{"compound": "Mg substituting for Ni at the Σ3 (112)[1-10] symmetric tilt grain boundary in CsCl-type NiAl", "system": "4.98 solute atoms per nm²", "method": "r2SCAN meta-GGA", "remark": "the solute changed the boundary's structure", "minimum Mg-Al distance [Å]": 2.50, "minimum Mg-Ni distance [Å]": 2.51, "Bader partial charge on the Mg solute [e]": 1.57, "additional expansion perpendicular to the boundary plane vs. the clean boundary [Å]": 0.25}